Simulation summary

AcPt$_2$In$_4$ in Pnma, #62 by r2SCAN → V/N 22.9 A^3/atom
Cs$_2$GeF$_6$ in Fm$\bar{3}$m, #225 by r2SCAN → magnetization M 0.00 Bohr magnetons per atom
Na$_2$CdSnS$_4$ in I$\bar{4}$, #82 by HSE06 → theoretical band gap 2.97 eV
MgB$_4$ in Pnma, #62 by HSE06 → theoretical band gap 0.66 eV
Cu$_5$GaP in P4/mmm, #123 by r2SCAN → D$_{calc}$ 7.80 g/cc, signed distance to the hull of all other phases (positive above) 72 meV atom⁻¹, cohesive energy 3.75 eV atom⁻¹, total density of states (TDOS) at E$_F$ 0.29 per eV per atom
In$_2$C$_4$As$_2$N$_2$H$_{16}$S$_7$ in C2/c, #15 by HSE06 → theoretical band gap 3.74 eV
YMg$_2$In$_3$ (013) in Pmmm, #47 by PBEsol → E$_{surf}$ 0.75 J m-2
BaAu4Al4 in I4/m, (130) surface by r2SCAN → E$_{surf}$ 0.99 J m-2
Ti$_3$C$_2$N in P$\bar{3}$m1, #164 by r2SCAN → theoretical band gap 0.00 eV
In3CrO6 in R-3 by HSE06 → theoretical band gap 2.98 eV
Mo$_2$SeS$_3$ in P3m1, #156 by derived from AMSET without the carriers' screening of phonons (r²SCAN's bands fitted to HSE06's, with spin-orbit coupling), and from the phonons' Boltzmann equation (r²SCAN+rVV10) → dimensionless figure of merit at 600 K, optimised over electron concentration, with the phonon thermal conductivity scaled from 300 K 0.093
Cr$_4$SnSe$_8$ in F$\bar{4}$3m, #216 by r2SCAN → D$_{calc}$ 5.23 g/cc, signed distance to the hull of all other phases (positive above) 5 meV atom⁻¹, cohesive energy 3.61 eV atom⁻¹, total density of states (TDOS) at E$_F$ 0.13 per eV per atom
La$_2$CoSn$_4$ (013) in Amm2, #38 by r2SCAN → E$_{surf}$ 0.85 J m-2
Mg$_2$ZnS$_3$ in Cc, #9 by evGW0 → theoretical band gap 5.10 eV
K3DyV2O8 in P-3m1 by HSE06 (remark: 4f levels left out) → theoretical band gap 4.98 eV
Y$_2$GaTe in Cmcm, #63 by r²SCAN, from the elastic constants → v$_L$ (polycrystal) 4.57 km/s, transverse elastic wave velocity v$_t$ of the polycrystalline material 2.69 km/s, Θ$_D$ (elastic) 294 K
YCo$_2$Ge$_2$ (105) in I4/mmm, #139 by r2SCAN → E$_{surf}$ 1.43 J m-2
half-Heusler ZrRhBi by HSE06 → theoretical band gap 1.34 eV
La6MoO12 in R-3 by r2SCAN → high-frequency dielectric constant ε$_∞$ (r2SCAN) 4.60
MgIn$_2$GeN$_4$ in Pmn2$_1$, #31, temperature: 300 by Boltzmann equation in r²SCAN+rVV10 → isotropic average of the lattice thermal conductivity tensor at 300 K (Boltzmann transport, r2SCAN meta-GGA) 46.69 W/(m·K), lowest directional κ$_L$ at 300 K (r2SCAN, phonon BTE) 43.14 W/(m·K), max-to-min anisotropy ratio of the phonon thermal conductivity at 300 K from r²SCAN BTE calculations 1.22, mean ratio of phonon line width to phonon frequency at 300 K (DFT-BTE, r2SCAN) 0.40 %, off-diagonal fraction κ$_{OD}$/κ$_L$ at 300 K (BTE, r2SCAN) 0.24 %
ZnIn2GeP4 in I-42m by r²SCAN+rVV10 → D$_{calc}$ 4.53 g/cc, signed distance to the hull of all other phases (positive above) 30 meV atom⁻¹, cohesive energy 3.44 eV atom⁻¹
Rb$_2$NiP$_2$ in Cmcm, #63 by HSE06 → theoretical band gap 1.87 eV
Na$_3$NdBr$_6$ in R3, #146 by HSE06 (remark: 4f levels left out) → theoretical smallest direct gap 5.55 eV
Ti3Cu2 in I4/mmm by r2SCAN → elastic shear modulus 49 GPa, tensile modulus 130 GPa